Compound; Space group; System; Method; Remark; Result; observed
HfZr2TiO8; I-42m; -; MACE-MPA-0 (machine-learned potential); -; average volume per atom 11 Å3/atom; -
ordered In₀.₅Al₀.₅N(11-20) slab; P3m1; thickness t = 9.8 Å; DFT (LDA); -; computed E_g^dir 1.072 eV; In0.5Al0.5N (alloy, wurtzite, P63mc): optical gap 2.56 eV (film, sputtered on sapphire, degenerate n-type 10^20-10^21 cm-3, Burstein-Moss shifted)
Sc3AlInN5; Cm; -; DFT (LDA); -; electron band mass 0.50 m₀; -
MoSeTe; R3m; two-dimensional crystal, layer number N = 1; DFT (LDA); doubtful; valence band maximum below the vacuum level 5.6 eV; -
Zn₃BN₃; P4/mmm; -; DFT-PBE; -; near-Fermi-level density of states (DOS, window half-width ≈ 0.4 eV) 0.055 states/eV per atom; -
t-ZrO₂(100) slab; -; thickness t = 3.6 Å; PBE0@PBE; -; electron affinity 1.5 eV; ZrO2 (phase not stated): electron affinity 2.07 eV
ordered AuAl₁.₂₅Ga₀.₇₅; P-43m; V_{Ga}×, calculated in a cell of 24 atoms; DFT-PBE; -; "average outward relaxation of the first-neighbor shell around the defect 0.011 Å; largest displacement of a host atom 0.053 Å"; -
KMgAs; P4/nmm; (100) surface, 6.9 Å film; RPBE; -; valence band maximum below the vacuum level 3.2 eV; -
r-BN; -; two-dimensional crystal, 2L; DFT-HSE06; doubtful; electron affinity 0.8 eV; BN (cubic, F-43m): electron affinity -0.3 eV
Zr₅Ge₃; P6₃/mcm; -; DFT-r2SCAN; -; near-Fermi-level density of states (DOS, window half-width ≈ 0.4 eV) 0.461 states/eV per atom; -
ordered Ge₀.₅Si₀.₅O₂(110) slab; I4₁md; thickness t = 8.6 Å; DFT-PBEsol; -; surface energy 1.1 J m⁻²; -
In₅N₄As(100) slab; Imm2; thickness t = 7.3 Å; DFT-PBE; -; valence band maximum below the vacuum level 5.0 eV; -
B1 SrTe; -; -; MACE-MPA-0 (machine-learned potential); -; average volume per atom 38 Å3/atom; -
LiBO₂(010) slab; P2₁/c; thickness t = 10.9 Å; AM05; doubtful: it includes the strain energy of another functional's geometry; surface energy 0.7 J m⁻²; -
YNi₂Si₂(100) slab; I4/mmm; thickness t = 5.9 Å; DFT-PBE; doubtful: it includes the strain energy of another functional's geometry; surface energy 1.8 J m⁻²; -
TlSbO₂; P4mm; Ge_{Sb}, -2.25% biaxial strain in the (001) plane (indexed on the ordered cell), 1 in 8; rev-vdW-DF2; -; "cell parameter a 3.715 Å; unit-cell parameter c 5.277 Å; doped-site bond distance d_avg, averaged over the 4 nearest neighbours 1.987 Å; ΔV_atom/V_atom -2.197 %"; -